DFT results

Q: What does r²SCAN give for the (100) surface of CoGaGe in P4/nmm (11.8 Å film)?
A: The magnetic moment per atom is 0.09 Bohr magnetons per atom.